DFT results

With the study of a defect (r2SCAN+rVV10, against HSE06's band edges), we obtain for Cu(i) in monoclinic SnCdAg2Se3S in Cm, No. 8 an energy of formation of the defect with the Fermi energy at the gap centre, in the growth limit that favours it of 0.93 eV and a ΔE_f of the interstitial (E_F at mid-gap, μ of the pure element) of 0.50 eV.